First-principles data

Task: estimate the detailed balance with unit sticking on optB88-vdW//rev-vdW-DF2 result for Al(CH3O)I2 on aluminum-terminated D0₂₃-structured ZrAl3(110) (remark: the same calculation in rev-vdW-DF2 missed its lab check on binding energies).
Answer: log10 of the desorption rate constant in s⁻¹ (200 °C) -13.3, log10 of the desorption rate constant in s⁻¹ (300 °C) -7.8 and log10 of the desorption rate constant in s⁻¹ (400 °C) -4.0

Q: What does rev-vdW-DF2 give for WO2Cl2 on Si-terminated tetragonal WSi2(112) with 14.5 preadsorbed Si atoms/nm² (1.24 nm² cell) (remark: this method missed its lab check on clean surfaces; the surface itself rearranges; it may split as it lands; the search may have missed a lower arrangement of the layer)?
A: The change in adsorption energy from the clean surface (positive if weaker) is 0.72 eV.

Task: estimate the harmonic transition-state theory on rev-vdW-DF2 result for H atom transfer from adsorbed CH3CH2CH2C to the Al-terminated Ni2Al3(10-11) surface, leaving CH3CH2CHC* (remark: this method missed its lab check on barriers).
Answer: log10 of the forward rate constant in s⁻¹ (200 °C) 3.0, log10 of the forward rate constant in s⁻¹ (300 °C) 4.8, log10 of the forward rate constant in s⁻¹ (400 °C) 6.0 and log10 of the backward rate constant in s⁻¹ (300 °C, per site at unit coverages) 6.0

Task: estimate the r²SCAN+rVV10 result for the reaction H2O → OH* + H* (dissociative adsorption) on clean Cu(111) (0.88 nm² cell).
Answer: Bader charge of the reacting O atom at the transition state -1.13 e and Bader charge of the reacting H atom at the transition state 0.10 e

Q: What does HSE06 give for the C(O)-Cu(i) associate in monoclinic hafnia (charge 0, spin 1/2, on the O site with 4 Hf at a mean 2.20 Å, about C1 symmetry, nucleus: O with 3 Hf at 2.04 to 2.14 Å, 2.65 Å from the atom with the most spin)?
A: The principal ¹⁷O hyperfine value (smallest in size) is -4.34 MHz, the principal ¹⁷O hyperfine value (middle in size) is -4.74 MHz, the principal ¹⁷O hyperfine value (largest in size) is -20.1 MHz and the core-polarization part of the isotropic ¹⁷O hyperfine coupling is 3.84 MHz.

Q: What does harmonic transition-state theory on r²SCAN+rVV10//rev-vdW-DF2 give for the reaction Rh(CH2CHCH2)3* → Rh(CH2CHCH2)2* + CH2CHCH2* on Rh(211) precovered with 7.9 NH per nm² (1.78 nm² cell) (remark: the same calculation in rev-vdW-DF2 missed its lab check on clean surfaces' barriers; an adsorbed state may be short-lived; the slab's lower magnetic state isn't used; may be too fast, as any rise to the separated fragments isn't counted)?
A: The log10 of the forward rate constant in s⁻¹ (200 °C) is 11.7, the log10 of the forward rate constant in s⁻¹ (300 °C) is 11.9 and the log10 of the forward rate constant in s⁻¹ (400 °C) is 12.1.

Task: estimate the LAK on r²SCAN geometries result for an O atom (bonded to 2 In and 1 Zn; 2.86 Å from the defect) at interstitial H (charge +1; as a hydroxyl; nearest metals Zn at 2.5 Å, In at 2.7 Å, Zn at 3.0 Å, Zn at 3.1 Å and Ga at 3.4 Å) in InGaZnO4 (amorphous, low density, 5.24 g/cm³) (remark: such values missed their lab check; a learned potential made the glass; includes a lasting rearrangement of the glass).
Answer: quadrupole coupling C_Q of ¹⁷O 3.56 MHz

Q: What does HSE06-D3//r²SCAN+rVV10 give for Sn(NMe2)4 adsorbed on bare GaAs(110) (coverage 0.74 per nm², intact) (remark: the same calculation in r2SCAN+rVV10 missed its lab check; partly dissociated, with a bond stretched by over 18%)?
A: The adsorption energy (negative if bound) is -2.43 eV.

Q: What does r²SCAN on HSE06 geometries give for the N(O)-V(Mg) associate in MgO (magnesia) (charge 0, spin 1/2, about Cs symmetry, nucleus: O with 6 Mg at 1.96 to 2.16 Å, 3.24 Å from the atom with the most spin) (remark: this charge is never the stable one)?
A: The quadrupole coupling eQVzz/h of ¹⁷O is -0.53 MHz and the net spin on the atom (in its Voronoi cell) is 0.013 electrons.

Task: estimate the ωB97M-V//ωB97X-D3(BJ) result for the gas-phase ion-pair formation e⁻ + Fe(C2Me2)(CO)4 → Fe(C2Me2)(CO)3⁻ + CO⁺ + e⁻ (C2Me2: 2-butyne) (remark: not checked against measurements; the double hybrid and the other functionals disagree).
Answer: thermochemical threshold energy at 0 K 13.47 eV

Q: What does PBEsol + Kubo-Greenwood give for randomly distributed Ga_Al substitutional defects in Al3Sc (scandium trialuminide) (space group Pm-3m) (25.0 per 100 lattice sites, or 33% of the Al sites, atoms at rest, averaged over directions) (remark: the extrapolation to zero broadening is over 20% unsure)?
A: The residual resistivity is 5.4 μΩ cm and the residual resistivity per defect concentration is 0.22 μΩ cm per % of sites.

Q: What does r²SCAN+rVV10//rev-vdW-DF2 give for SiCl3* on Mo3Si(110) (Si-terminated) with 11.8 O per nm² pre-adsorbed (1.35 nm² cell) (remark: the same calculation in rev-vdW-DF2 missed its lab check on clean surfaces; the surface itself rearranges; the layer has a lower arrangement that the search missed)?
A: The formation energy (against HCl(g), SiH4(g) and H2(g)) is -3.33 eV.